Relaxed structures from a DFT study of these cases:
- Mg on Ga's site with added H near the interface of amorphous SiO2 on amorphous InGaZnO4
- Mg on Ga's site near the interface of amorphous SiO2 on amorphous InGaZnO4

They can include metastable forms and reference structures, such as a clean host or a free molecule. Learned potentials proposed many of the starting structures, and made any amorphous part.

A periodic cell (Ga19HIn20MgO150Si35Zn20), relaxed in r2SCAN:
246
Lattice="11 0 0 0 11 0 0 0 26.3236" pbc="T T T"
Si 9.328 10.089 0.1
O 4.766 10.307 0.059
O 7.635 9.979 0.169
O 9.772 0.564 0.421
O 6.734 1.904 0.394
O 1.56 7.489 0.508
Zn 8.849 2.16 0.613
O 4.653 3.762 0.565
Zn 0.464 5.794 0.583
Ga 6.298 0.171 0.727
O 2.182 2.517 0.724
O 2.115 10.443 0.806
In 5.42 5.809 0.925
O 9.557 6.037 0.981
O 6.653 7.484 1.155
O 10.014 9.053 1.173
In 8.649 7.582 1.897
Ga 0.944 8.729 1.898
Zn 3.018 3.89 1.979
In 1.929 1.017 2.196
O 9.06 3.237 2.19
O 1.088 4.743 2.183
O 6.09 10.796 2.489
O 4.328 5.41 2.678
Zn 4.66 9.384 2.69
Ga 10.715 3.617 2.848
O 2.747 8.464 2.815
O 10.99 7.482 3.072
O 0.767 10.249 3.142
O 6.032 2.846 3.157
O 0.471 2.018 3.31
O 3.548 10.943 3.311
O 3.168 2.549 3.451
Zn 7.89 2.488 3.5
Zn 3.701 7.005 3.738
O 8.193 8.556 3.67
Ga 5.585 4.513 3.778
O 7.044 5.634 3.9
Zn 0.829 5.917 3.908
Zn 7.442 10.299 3.857
In 5.066 1.217 4.016
Ga 2.291 9.849 4.137
O 8.594 0.826 4.245
O 5.174 8.229 4.239
O 10.395 4.536 4.476
In 10.683 0.61 4.654
In 9.999 8.186 4.781
O 2.46 6.141 4.933
Zn 6.872 7.415 4.859
Ga 2.597 2.22 5.186
O 6.201 10.898 5.273
O 1.794 0.567 5.401
O 4.813 4.577 5.449
In 8.431 4.934 5.357
O 7.333 3.134 5.567
O 2.715 9.023 5.685
O 8.639 6.952 5.831
O 10.566 9.852 5.772
O 4.294 1.896 5.941
Zn 5.069 9.346 5.952
O 0.259 7.003 6.07
O 10.167 1.858 6.303
O 1.897 3.58 6.262
Zn 10.908 3.657 6.29
Ga 3.198 4.973 6.273
In 7.973 1.212 6.374
Ga 1.972 7.529 6.486
Ga 5.682 3.486 6.731
O 6.233 7.95 6.898
O 9.496 4.752 7.231
In 2.063 10.494 7.256
O 3.23 6.449 7.394
Ga 10.052 6.597 7.461
O 8.156 10.476 7.538
O 6.187 1.823 7.618
O 4.278 10.146 7.576
Ga 4.562 0.961 7.71
O 6.592 4.887 7.682
Zn 10.049 9.812 7.653
O 4.035 3.944 7.912
Ga 7.532 8.766 7.932
Zn 5.311 6.599 8.045
O 1.609 8.601 8.115
O 2.802 1.285 8.27
Zn 10.445 1.665 8.323
O 9.254 8.078 8.263
O 8.558 2.188 8.432
O 0.369 10.974 8.436
Ga 2.47 3.07 8.515
Ga 8.003 4.004 8.604
O 0.447 6.11 8.692
O 0.634 3.228 8.81
Ga 6.93 1.407 9.401
In 2.252 7.038 9.403
O 4.379 7.622 9.485
Ga 10.807 4.681 9.644
O 5.117 0.678 9.689
O 6.898 8.979 9.665
Zn 4.98 4.183 9.848
O 8.999 4.924 9.847
In 4.825 9.588 9.783
O 6.723 3.218 9.948
Zn 0.953 9.749 10.013
O 3.263 3.11 10.294
O 6.055 5.772 10.608
O 3.25 5.697 10.652
O 2.876 10.152 10.721
O 10.33 10.432 10.823
O 7.703 0.655 10.902
In 3.171 1.161 10.932
Mg 7.971 6.06 11.007
In 8.432 9.587 10.966
O 1.355 8.102 11.098
O 0.495 5.022 11.33
Ga 4.663 6.714 11.326
O 9.718 2.585 11.472
Zn 2.323 4.275 11.546
O 9.049 7.511 11.634
Ga 10.55 0.967 11.821
O 1.263 1.674 11.915
In 7.693 2.636 11.85
H 6.594 4.907 11.896
O 4.726 8.487 12.044
In 0.098 6.975 12.329
O 5.673 2.512 12.432
Zn 10.594 3.885 12.632
O 7.326 4.705 12.55
In 2.664 8.974 12.732
O 7.55 9.477 12.88
O 3.559 1.062 13.027
O 4.471 5.676 13.129
O 9.892 0.081 13.392
O 2.114 6.901 13.421
O 2.335 4.18 13.491
Ga 5.735 9.167 13.531
Si 5.043 1.486 13.556
O 10.115 5.552 13.614
Zn 8.52 7.909 13.563
O 5.891 0.11 13.673
Zn 7.875 0.214 13.724
O 1.347 10.251 13.749
O 10.421 8.422 13.77
Si 3.011 5.633 13.921
In 1.856 1.995 13.97
O 8.159 2.123 14.026
O 10.812 2.694 14.145
In 5.768 4.167 14.052
Si 10.817 9.94 14.153
O 6.598 7.689 14.363
O 4.046 9.205 14.511
O 4.949 2.439 14.839
Si 9.421 2.575 14.977
Si 9.715 5.487 15.183
O 8.62 6.679 15.449
O 9.041 4.06 15.517
O 3.351 5.646 15.51
O 6.354 5.272 15.599
Si 6.962 6.726 15.625
O 10.367 10.11 15.717
O 2.045 2.029 15.954
O 0.015 5.686 16.11
Si 4.011 9.691 16.076
O 9.655 1.6 16.241
O 5.349 10.572 16.287
O 2.704 10.534 16.48
O 7.865 10.775 16.465
Si 9.464 0.051 16.663
Si 3.537 5.123 17.035
O 6.582 7.436 17.023
Si 2.424 1.017 17.118
O 4.363 3.756 17.065
O 4.144 8.462 17.105
Si 6.477 0.186 17.24
O 6.272 1.787 17.376
Si 0.535 5.519 17.622
O 2.044 4.936 17.656
Si 4.925 2.528 17.927
Si 5.202 7.514 17.873
O 3.743 1.427 17.989
O 4.403 6.12 17.982
O 1.226 0.943 18.203
O 9.874 10.79 18.196
O 0.537 7.009 18.266
O 10.534 4.57 18.48
O 6.438 10.551 18.731
Si 10.887 0.729 19.05
O 10.046 2.091 19.297
O 5.696 8.09 19.316
O 5.327 3.083 19.404
O 2.579 8.119 19.592
Si 1.129 7.398 19.705
Si 10.315 3.603 19.759
Si 5.84 9.614 19.897
O 4.316 9.977 20.333
O 3.113 4.033 20.428
O 0.261 0.054 20.461
O 0.139 8.419 20.475
O 1.321 6.052 20.569
O 0.643 3.541 20.667
Si 4.694 3.854 20.657
O 9.099 4.142 20.709
O 5.269 5.361 20.851
Si 3.311 8.829 20.859
Si 1.764 4.597 21.084
O 6.705 9.768 21.247
Si 0.588 9.737 21.321
O 4.04 7.659 21.732
O 2.157 9.579 21.707
O 4.954 3.012 22.013
Si 5.012 6.407 22.058
Si 8.816 3.967 22.292
O 6.477 6.959 22.417
O 7.534 3.026 22.534
O 1.915 4.724 22.683
O 10.808 9.825 22.71
O 8.895 8.033 22.848
Si 6.732 10.359 22.775
O 6.057 0.829 22.861
Si 6.097 2.428 22.989
O 10.156 3.42 23.009
O 8.528 5.403 23.054
O 8.313 10.598 23.099
Si 7.842 6.884 23.233
O 4.374 5.562 23.315
Si 9.422 9.474 23.411
O 6.066 9.361 23.835
Si 2.923 5.064 23.885
O 5.766 2.886 24.512
Si 10.578 3.435 24.581
O 2.37 6.354 24.713
O 0.75 2.349 24.821
O 2.975 3.702 24.779
O 7.568 6.934 24.84
O 9.7 9.422 24.992
O 3.007 0.928 25.122
O 2.849 9.091 25.072
O 10.918 4.928 25.169
O 9.146 3.168 25.335
Si 2.26 2.374 25.428
In 8.714 5.27 25.623
In 6.185 8.466 25.645
Si 2.763 7.579 25.702
Si 3.166 10.481 25.893
Si 5.953 3.219 26.083
O 4.315 7.281 26.183
O 6.885 4.557 26.3

A periodic cell (Ga19HIn20MgO150Si35Zn20), relaxed in r2SCAN:
246
Lattice="11 0 0 0 11 0 0 0 26.3236" pbc="T T T"
Si 9.328 10.09 0.103
O 4.762 10.304 0.058
O 7.635 9.98 0.169
O 9.772 0.563 0.438
O 6.731 1.905 0.392
O 1.555 7.485 0.507
Zn 8.847 2.161 0.609
O 4.651 3.764 0.562
Zn 0.462 5.789 0.582
Ga 6.294 0.171 0.72
O 2.174 2.515 0.715
O 2.109 10.442 0.796
In 5.419 5.81 0.928
O 9.555 6.033 0.98
O 6.652 7.485 1.155
O 10.012 9.046 1.17
In 8.649 7.578 1.897
Ga 0.931 8.722 1.896
Zn 3.011 3.887 1.969
In 1.91 1.012 2.184
O 9.054 3.24 2.187
O 1.08 4.74 2.188
O 6.079 10.8 2.482
O 4.315 5.411 2.675
Zn 4.642 9.386 2.675
O 2.726 8.461 2.816
Ga 10.707 3.615 2.852
O 10.976 7.474 3.074
O 0.751 10.249 3.127
O 6.025 2.852 3.155
O 0.462 2.015 3.313
O 3.532 10.938 3.298
O 3.158 2.545 3.436
Zn 7.879 2.486 3.488
Zn 3.684 7.004 3.733
O 8.191 8.566 3.665
Ga 5.572 4.516 3.777
O 7.032 5.637 3.889
Zn 0.816 5.91 3.911
Zn 7.427 10.303 3.852
In 5.048 1.219 3.994
Ga 2.271 9.853 4.133
O 8.581 0.83 4.241
O 5.161 8.229 4.22
O 10.384 4.527 4.485
In 10.666 0.606 4.653
Zn 6.865 7.423 4.837
In 9.992 8.183 4.784
O 2.446 6.141 4.938
Ga 2.581 2.211 5.168
In 8.423 4.942 5.345
O 6.18 10.906 5.26
O 1.782 0.557 5.38
O 4.795 4.583 5.447
O 7.312 3.15 5.577
O 2.705 9.018 5.678
O 8.624 6.958 5.822
O 10.617 9.836 5.764
O 4.284 1.897 5.917
Zn 5.059 9.352 5.929
O 0.251 6.997 6.082
O 1.867 3.569 6.239
O 10.139 1.84 6.313
Zn 10.876 3.639 6.317
Ga 3.172 4.955 6.268
In 7.948 1.222 6.373
Ga 1.967 7.524 6.484
Ga 5.66 3.482 6.721
O 6.227 7.958 6.867
O 9.459 4.762 7.238
In 2.031 10.475 7.238
O 3.24 6.443 7.388
Ga 10.054 6.589 7.477
O 8.169 10.448 7.457
O 6.157 1.819 7.612
Zn 10.044 9.8 7.632
O 4.278 10.12 7.574
Ga 4.54 0.942 7.683
O 6.532 4.91 7.693
O 3.978 3.913 7.891
Ga 7.532 8.76 7.906
Zn 5.284 6.604 7.959
O 1.64 8.579 8.133
O 2.774 1.253 8.196
Zn 10.384 1.631 8.345
O 9.253 8.074 8.26
O 8.511 2.209 8.435
O 0.35 10.955 8.438
Ga 2.412 3.014 8.483
Ga 7.966 4.037 8.61
O 0.464 6.078 8.69
O 0.583 3.206 8.766
Ga 6.873 1.444 9.416
In 2.286 6.987 9.4
O 4.441 7.565 9.514
Ga 10.802 4.655 9.646
O 6.897 9.021 9.629
O 5.08 0.68 9.68
Zn 4.863 4.125 9.795
In 4.819 9.573 9.76
O 6.646 3.272 9.917
O 8.999 4.909 9.862
Zn 0.97 9.718 10.01
O 3.181 3.048 10.261
O 3.362 5.591 10.595
O 2.888 10.141 10.733
O 6.141 5.796 10.788
O 10.353 10.406 10.836
O 7.709 0.676 10.867
In 8.439 9.588 10.934
In 3.216 1.141 11.001
O 1.41 8.059 11.084
Mg 8.126 5.936 11.238
O 0.512 5.01 11.323
Ga 4.646 6.725 11.382
O 9.745 2.561 11.452
Zn 2.322 4.244 11.542
H 6.356 5.135 11.523
O 9.102 7.519 11.655
Ga 10.576 0.95 11.828
In 7.702 2.662 11.837
O 1.288 1.653 11.943
O 4.737 8.5 12.052
O 5.655 2.431 12.32
In 0.14 6.979 12.349
Zn 10.573 3.876 12.629
O 7.452 4.625 12.586
In 2.687 8.983 12.751
O 7.56 9.491 12.841
O 3.575 1.059 13.097
O 4.502 5.699 13.118
O 9.919 0.071 13.399
O 2.154 6.891 13.404
Si 5.084 1.509 13.545
O 2.373 4.178 13.481
Ga 5.753 9.191 13.54
O 10.155 5.553 13.616
Zn 8.55 7.955 13.571
O 5.911 0.116 13.702
Zn 7.896 0.217 13.699
O 10.455 8.417 13.798
O 1.371 10.243 13.767
Si 3.049 5.624 13.921
In 1.865 2.012 13.991
O 8.18 2.101 14.029
In 5.936 4.211 13.983
O 10.823 2.701 14.152
Si 10.842 9.94 14.172
O 6.645 7.744 14.382
O 4.063 9.204 14.524
O 5.07 2.519 14.786
Si 9.427 2.571 14.981
Si 9.728 5.483 15.18
O 9.042 4.06 15.511
O 3.362 5.654 15.509
O 8.64 6.679 15.45
O 6.326 5.328 15.598
Si 6.984 6.757 15.638
O 10.386 10.117 15.732
O 2.087 2.042 15.97
O 0.03 5.675 16.109
Si 4.026 9.694 16.088
O 9.671 1.605 16.251
O 5.359 10.58 16.298
O 2.717 10.537 16.494
O 7.881 10.774 16.483
Si 9.478 0.056 16.675
Si 3.564 5.124 17.03
O 6.614 7.467 17.04
Si 2.445 1.021 17.133
O 4.374 3.748 17.064
O 4.161 8.464 17.115
Si 6.492 0.188 17.25
O 6.29 1.789 17.386
Si 0.556 5.52 17.62
O 2.069 4.95 17.656
Si 4.942 2.531 17.933
Si 5.225 7.519 17.879
O 3.764 1.425 18.007
O 4.437 6.118 17.977
O 1.24 0.955 18.21
O 9.891 10.794 18.206
O 0.548 7.013 18.262
O 10.557 4.57 18.48
O 6.446 10.552 18.741
Si 10.902 0.737 19.057
O 10.056 2.096 19.304
O 5.704 8.09 19.33
O 5.344 3.093 19.409
O 2.587 8.12 19.595
Si 1.135 7.404 19.702
Si 10.329 3.609 19.759
Si 5.848 9.615 19.905
O 4.323 9.977 20.343
O 3.123 4.046 20.422
O 0.28 0.064 20.468
O 0.146 8.428 20.47
O 1.32 6.058 20.569
O 0.653 3.544 20.672
Si 4.702 3.861 20.657
O 9.11 4.152 20.705
O 5.282 5.365 20.86
Si 3.317 8.829 20.863
Si 1.772 4.604 21.082
Si 0.597 9.741 21.322
O 6.712 9.771 21.256
O 4.042 7.657 21.739
O 2.163 9.576 21.714
O 4.952 3.015 22.014
Si 5.019 6.411 22.065
Si 8.819 3.974 22.285
O 6.481 6.97 22.424
O 7.534 3.037 22.526
O 1.926 4.731 22.68
O 10.813 9.83 22.71
Si 6.737 10.366 22.78
O 6.063 0.836 22.864
O 8.9 8.04 22.852
Si 6.099 2.435 22.986
O 10.156 3.422 23.005
O 8.533 5.409 23.053
O 8.317 10.605 23.106
Si 7.848 6.889 23.235
O 4.383 5.564 23.323
Si 9.428 9.482 23.412
O 6.069 9.371 23.842
Si 2.931 5.062 23.885
O 5.771 2.894 24.509
Si 10.577 3.432 24.576
O 2.374 6.347 24.719
O 0.748 2.346 24.812
O 2.978 3.696 24.773
O 7.574 6.937 24.843
O 9.708 9.432 24.994
O 3.006 0.925 25.114
O 2.847 9.085 25.069
O 10.917 4.923 25.169
O 9.144 3.165 25.33
Si 2.259 2.37 25.419
In 8.714 5.268 25.62
In 6.186 8.464 25.644
Si 2.761 7.576 25.703
Si 3.163 10.478 25.886
Si 5.952 3.222 26.081
O 4.313 7.284 26.191
O 6.886 4.558 26.305

A periodic cell (Ga19HIn20MgO150Si35Zn20, charge +2), relaxed in r2SCAN:
246
Lattice="11 0 0 0 11 0 0 0 26.3236" pbc="T T T"
Si 9.341 10.069 0.136
O 4.751 10.255 0.116
O 7.646 9.93 0.207
O 6.747 1.867 0.414
O 1.558 7.438 0.509
O 9.776 0.526 0.551
Zn 8.871 2.14 0.58
O 4.665 3.704 0.591
Zn 0.436 5.758 0.61
Ga 6.308 0.13 0.739
O 2.168 2.47 0.751
O 2.094 10.375 0.832
In 5.391 5.771 0.89
O 9.521 6.008 0.983
O 6.556 7.496 1.177
O 10.022 8.998 1.188
In 8.566 7.571 1.81
Ga 0.956 8.686 1.87
Zn 3.043 3.824 1.974
In 1.926 0.957 2.208
O 9.123 3.198 2.191
O 1.101 4.684 2.215
O 6.101 10.765 2.515
Zn 4.676 9.323 2.638
O 4.343 5.361 2.687
O 2.794 8.402 2.808
Ga 10.761 3.543 2.89
O 0.083 7.41 3.067
O 6.079 2.785 3.217
O 0.773 10.171 3.183
O 3.553 10.888 3.332
O 0.53 1.964 3.413
Zn 7.925 2.382 3.401
O 3.205 2.502 3.481
O 8.201 8.487 3.649
Zn 3.733 6.95 3.743
Ga 5.597 4.462 3.77
Zn 7.471 10.241 3.84
O 7.054 5.58 3.915
Zn 0.893 5.848 3.893
In 5.077 1.155 4.026
Ga 2.321 9.754 4.127
O 8.61 0.782 4.241
O 5.197 8.196 4.251
O 10.441 4.447 4.551
In 10.687 0.518 4.69
In 10.031 8.101 4.704
Zn 6.904 7.37 4.822
O 2.492 6.079 4.981
Ga 2.585 2.115 5.181
In 8.463 4.859 5.311
O 6.268 10.863 5.313
O 1.771 0.477 5.457
O 4.825 4.505 5.451
O 7.345 3.113 5.689
O 2.745 8.954 5.696
O 8.701 6.867 5.826
O 10.416 9.761 5.784
Zn 5.086 9.312 5.932
O 4.279 1.778 5.963
O 0.29 6.991 6.083
O 1.898 3.468 6.33
Zn 10.873 3.529 6.349
Ga 3.213 4.879 6.279
In 7.938 1.132 6.358
O 10.111 1.743 6.367
Ga 2.019 7.449 6.504
Ga 5.693 3.442 6.739
O 6.279 7.944 6.886
O 9.447 4.692 7.322
In 2.116 10.384 7.279
O 3.299 6.365 7.428
Ga 10.062 6.53 7.4
O 4.347 10.049 7.627
Ga 4.584 0.875 7.723
O 6.187 1.787 7.657
O 6.536 4.917 7.737
Zn 10.035 9.683 7.663
O 8.185 10.46 7.672
O 4.024 3.826 7.878
Zn 5.294 6.57 7.907
Ga 7.505 8.785 7.95
O 1.727 8.485 8.146
O 2.814 1.166 8.319
Zn 10.383 1.503 8.371
Ga 2.403 2.955 8.391
O 9.126 7.842 8.393
O 0.381 10.827 8.406
O 8.547 2.202 8.544
Ga 7.979 3.998 8.543
O 0.501 6.037 8.651
O 0.563 3.122 8.77
Ga 6.908 1.464 9.448
In 2.379 6.936 9.438
Ga 10.903 4.624 9.631
O 4.627 7.49 9.568
O 5.16 0.607 9.727
Zn 4.841 4.052 9.785
O 7.049 8.829 9.793
O 6.659 3.324 9.933
O 8.978 5.086 9.879
In 4.875 9.518 9.885
Zn 0.933 9.727 10.048
O 3.129 3.052 10.212
Mg 8.086 7.005 10.187
O 3.58 5.529 10.601
O 2.878 10.117 10.749
H 8.737 4.807 10.784
O 10.351 10.657 10.754
In 3.08 1.133 10.877
O 7.701 0.811 10.984
O 1.421 8.063 11.037
In 8.484 9.831 11.121
O 6.565 5.912 11.172
O 0.59 5.076 11.273
O 9.682 2.85 11.477
Ga 4.83 6.679 11.476
Zn 2.411 4.253 11.558
O 9.167 7.721 11.573
Ga 10.476 1.175 11.807
O 1.221 1.77 11.908
In 7.636 2.809 11.88
O 4.771 8.528 12.034
O 7.196 5.093 12.262
In 0.112 7.054 12.31
O 5.625 2.654 12.409
Zn 10.822 3.979 12.719
In 2.679 9.043 12.758
O 3.547 1.102 12.947
O 7.572 9.559 12.985
O 4.408 5.786 13.156
O 9.824 0.167 13.317
O 2.088 7.024 13.436
Si 5.002 1.571 13.515
O 2.248 4.302 13.469
Zn 8.517 7.913 13.505
O 5.874 0.211 13.623
O 10.182 5.641 13.595
Ga 5.742 9.244 13.553
O 10.45 8.529 13.728
O 1.316 10.42 13.711
Zn 7.829 0.315 13.902
Si 2.933 5.722 13.945
In 1.784 1.765 13.99
O 8.125 2.269 13.998
In 5.667 4.265 13.982
O 10.799 2.68 14.126
Si 10.775 10.055 14.106
O 6.526 7.709 14.316
O 4.025 9.289 14.484
O 4.872 2.522 14.787
Si 9.404 2.678 14.965
Si 9.75 5.603 15.162
O 8.62 6.786 15.342
O 9.086 4.174 15.48
O 6.444 5.267 15.494
O 3.33 5.697 15.512
Si 6.955 6.761 15.563
O 10.351 10.247 15.664
O 2.02 2.034 15.941
O 0.014 5.809 16.123
Si 3.998 9.729 16.076
O 9.586 1.703 16.231
O 5.342 10.607 16.248
O 7.839 10.855 16.375
O 2.688 10.562 16.481
Si 9.436 0.146 16.642
O 4.349 3.793 17.045
Si 3.508 5.152 17.043
O 6.571 7.415 16.98
Si 2.4 1.043 17.134
O 4.155 8.479 17.064
Si 6.459 0.229 17.217
O 6.243 1.824 17.345
O 2.014 4.952 17.644
Si 0.517 5.567 17.641
Si 4.907 2.571 17.923
Si 5.203 7.529 17.852
O 3.722 1.469 17.985
O 4.383 6.15 17.974
O 1.193 0.965 18.201
O 9.827 10.85 18.164
O 0.546 7.039 18.31
O 10.502 4.604 18.462
O 6.454 10.569 18.693
Si 10.851 0.76 19.053
O 10.014 2.125 19.29
O 5.719 8.116 19.277
O 5.333 3.123 19.39
O 2.597 8.134 19.615
Si 10.295 3.638 19.75
Si 1.151 7.411 19.749
Si 5.861 9.633 19.876
O 4.34 9.998 20.314
O 3.115 4.025 20.415
O 0.215 0.06 20.45
O 0.158 8.427 20.518
O 0.637 3.557 20.631
O 1.351 6.061 20.605
Si 4.697 3.881 20.654
O 9.101 4.185 20.723
O 5.246 5.398 20.85
Si 3.328 8.868 20.87
Si 1.769 4.585 21.081
O 6.727 9.773 21.229
Si 0.593 9.767 21.331
O 2.172 9.644 21.696
O 4.061 7.707 21.758
O 4.974 3.042 22.01
Si 5.004 6.428 22.073
Si 8.829 3.981 22.304
O 6.479 6.951 22.452
O 7.549 3.042 22.55
O 1.918 4.652 22.685
O 10.819 9.85 22.726
O 6.064 0.837 22.823
Si 6.739 10.367 22.759
O 8.902 8.042 22.894
Si 6.108 2.432 22.978
O 10.176 3.427 23.007
O 8.542 5.406 23.108
O 8.313 10.603 23.112
O 4.356 5.565 23.319
Si 7.846 6.892 23.263
Si 9.435 9.494 23.427
O 6.055 9.389 23.832
Si 2.914 5.03 23.882
O 5.772 2.852 24.518
Si 10.587 3.406 24.578
O 2.33 6.321 24.692
O 0.751 2.314 24.836
O 2.974 3.682 24.811
O 7.56 6.938 24.876
O 9.727 9.467 25.011
O 2.837 9.058 25.082
O 3.006 0.891 25.167
O 10.916 4.886 25.205
O 9.141 3.127 25.31
Si 2.259 2.345 25.445
In 8.713 5.236 25.596
In 6.143 8.448 25.615
Si 2.74 7.533 25.68
Si 3.153 10.435 25.915
Si 5.963 3.177 26.086
O 4.296 7.229 26.146
O 6.886 4.525 26.312

A periodic cell (Ga19HIn20MgO150Si35Zn20, charge +2), relaxed in r2SCAN:
246
Lattice="11 0 0 0 11 0 0 0 26.3236" pbc="T T T"
O 6.921 4.5 0
Si 9.383 10.015 0.099
O 7.683 9.911 0.181
O 4.74 10.212 0.219
O 6.791 1.845 0.434
Zn 8.936 2.058 0.446
O 9.845 0.461 0.539
O 1.586 7.396 0.532
Zn 0.487 5.717 0.564
Ga 6.341 0.095 0.727
O 2.164 2.426 0.747
O 4.723 3.652 0.66
O 2.068 10.324 0.808
In 5.462 5.746 0.951
O 9.578 5.94 0.986
O 10.073 8.942 1.134
O 6.661 7.445 1.173
In 8.675 7.517 1.849
Ga 0.944 8.657 1.882
Zn 3.059 3.793 1.962
O 9.232 3.106 2.065
In 1.887 0.903 2.174
O 1.153 4.671 2.197
O 6.134 10.808 2.515
Zn 4.637 9.349 2.555
O 4.351 5.34 2.708
Ga 10.817 3.518 2.849
O 2.721 8.397 2.819
O 0.003 7.407 3.102
Zn 8.028 2.282 3.205
O 0.756 10.198 3.16
O 3.528 10.874 3.288
O 0.618 1.98 3.473
O 3.313 2.52 3.489
O 6.259 2.768 3.602
O 8.239 8.548 3.606
Zn 3.698 6.958 3.719
Ga 5.585 4.463 3.81
O 7.082 5.529 3.804
Zn 0.869 5.848 3.871
Zn 7.465 10.258 3.885
In 5.066 1.111 4.003
O 5.175 8.208 4.141
Ga 2.288 9.764 4.141
O 8.603 0.825 4.327
O 10.425 4.422 4.473
In 10.71 0.505 4.723
Zn 6.86 7.387 4.671
In 9.965 8.056 4.802
O 2.474 6.079 4.97
Ga 2.586 2.129 5.148
In 8.485 4.892 5.248
O 6.23 10.851 5.303
O 1.832 0.468 5.445
O 4.872 4.543 5.511
O 2.765 8.919 5.68
O 8.477 6.902 5.751
O 10.65 9.697 5.77
Zn 5.051 9.331 5.897
O 4.292 1.78 5.967
O 0.234 6.88 6.123
O 1.947 3.479 6.334
Zn 10.927 3.548 6.349
Ga 3.236 4.916 6.284
O 10.148 1.766 6.356
O 7.313 3.473 6.441
In 7.984 1.16 6.469
Ga 1.968 7.434 6.484
Ga 5.454 3.148 6.681
O 6.204 8.005 6.826
O 9.525 4.717 7.162
In 2.122 10.342 7.274
O 3.26 6.374 7.439
H 7.293 6.181 7.455
O 8.321 10.341 7.489
Ga 10.243 6.413 7.632
O 6.177 1.582 7.689
Zn 10.155 9.561 7.651
O 4.276 9.969 7.669
Ga 7.543 8.732 7.848
Ga 4.583 0.741 7.907
O 4.107 3.824 7.899
Zn 5.136 6.86 7.996
O 1.6 8.417 8.109
O 2.827 1.164 8.331
O 6.911 5.775 8.254
O 9.203 7.822 8.315
Zn 10.427 1.459 8.377
Ga 2.406 2.956 8.417
Ga 8.058 3.971 8.362
O 0.426 10.805 8.393
O 8.563 2.083 8.528
O 0.569 3.058 8.781
O 0.551 5.822 8.806
Ga 6.922 1.489 9.525
In 2.279 6.894 9.484
O 6.987 8.852 9.642
O 6.638 3.379 9.728
O 4.435 7.566 9.659
O 5.171 0.597 9.833
O 8.973 4.88 9.758
Zn 4.828 4.061 9.881
Ga 10.751 4.38 9.871
In 4.892 9.519 10.039
Mg 8.038 6.62 10.06
Zn 0.953 9.741 10.07
O 3.114 3.056 10.217
O 3.582 5.51 10.616
O 10.317 10.631 10.667
O 2.859 10.122 10.803
In 3.054 1.139 10.907
In 8.506 9.677 10.896
O 7.818 0.916 11.043
O 1.375 8.069 11.05
O 6.453 5.908 11.201
O 9.868 2.929 11.344
O 0.624 5.086 11.348
O 9.077 7.6 11.414
Ga 4.748 6.705 11.526
Zn 2.432 4.26 11.591
Ga 10.444 1.182 11.693
In 7.801 3.235 11.658
O 1.212 1.672 11.899
O 4.742 8.546 12.089
In 0.017 7.026 12.25
O 5.731 2.742 12.278
O 7.131 5.231 12.34
O 7.471 9.575 12.689
In 2.635 9.017 12.801
O 3.583 1.262 12.934
Zn 10.989 4.031 12.871
Zn 7.784 0.535 13.146
O 9.8 0.229 13.214
O 4.363 5.83 13.195
Zn 8.408 7.951 13.349
Si 5.082 1.703 13.417
O 5.884 0.291 13.548
O 2.195 4.343 13.494
O 2.03 7.047 13.464
O 10.126 5.662 13.619
O 10.312 8.57 13.559
Ga 5.747 9.353 13.559
O 8.161 2.438 13.731
O 1.246 10.391 13.72
In 1.736 1.631 13.982
In 5.755 4.362 13.962
Si 2.888 5.753 13.98
Si 10.663 10.069 14.021
O 10.807 2.657 14.153
O 6.646 7.896 14.377
O 4.015 9.359 14.489
O 5.026 2.618 14.721
Si 9.335 2.68 14.865
Si 9.714 5.602 15.195
O 9.04 4.16 15.46
O 6.379 5.438 15.496
O 3.278 5.739 15.544
O 8.644 6.807 15.456
Si 6.995 6.886 15.623
O 10.215 10.21 15.566
O 2.144 2.079 15.868
O 9.376 1.641 16.089
O 0.021 5.738 16.122
Si 3.972 9.775 16.092
O 5.298 10.665 16.277
O 2.652 10.599 16.502
Si 9.345 0.103 16.594
O 7.783 10.708 16.603
O 4.393 3.829 17.032
O 6.556 7.521 17.033
Si 2.434 1.115 17.106
Si 3.514 5.166 17.051
O 4.111 8.512 17.068
Si 6.413 0.231 17.291
O 6.269 1.843 17.367
Si 0.526 5.514 17.639
O 2.032 4.918 17.671
Si 4.938 2.606 17.919
Si 5.164 7.576 17.871
O 3.747 1.511 17.98
O 4.372 6.18 17.982
O 1.206 1.153 18.146
O 9.941 10.855 18.063
O 0.536 6.982 18.322
O 10.514 4.546 18.457
O 6.279 10.646 18.799
Si 10.899 0.775 18.985
O 9.996 2.079 19.318
O 5.628 8.148 19.32
O 5.337 3.153 19.397
Si 10.3 3.594 19.748
O 2.553 8.089 19.671
Si 1.1 7.371 19.77
Si 5.753 9.653 19.949
O 0.339 0.021 20.334
O 3.118 4.063 20.441
O 4.241 9.984 20.439
O 0.089 8.398 20.504
O 0.643 3.521 20.637
Si 4.7 3.893 20.665
O 9.094 4.154 20.704
O 1.279 6.039 20.665
O 5.274 5.399 20.878
Si 3.26 8.811 20.947
Si 1.751 4.567 21.107
Si 0.548 9.748 21.287
O 6.645 9.752 21.295
O 4.017 7.655 21.821
O 2.082 9.538 21.784
O 4.973 3.044 22.02
Si 5.001 6.407 22.108
Si 8.825 3.947 22.28
O 6.462 6.96 22.503
O 7.553 3 22.554
O 10.691 9.954 22.62
O 1.922 4.611 22.718
Si 6.647 10.346 22.819
O 6.001 0.828 22.866
O 8.895 8.03 22.859
Si 6.099 2.422 22.986
O 10.192 3.406 22.963
O 8.541 5.377 23.077
Si 7.864 6.864 23.246
O 8.211 10.567 23.207
O 4.378 5.515 23.347
Si 9.389 9.492 23.398
Si 2.938 4.979 23.902
O 5.941 9.394 23.908
O 5.79 2.845 24.537
Si 10.616 3.387 24.525
O 2.373 6.258 24.745
O 0.769 2.286 24.81
O 3.009 3.627 24.831
O 7.621 6.913 24.868
O 9.765 9.431 24.968
O 2.887 8.997 25.1
O 3.026 0.84 25.177
O 9.157 3.112 25.241
O 10.94 4.859 25.168
Si 2.272 2.294 25.439
In 8.745 5.212 25.591
In 6.196 8.384 25.632
Si 2.783 7.481 25.718
Si 3.164 10.383 25.927
Si 5.997 3.155 26.101
O 4.336 7.188 26.211
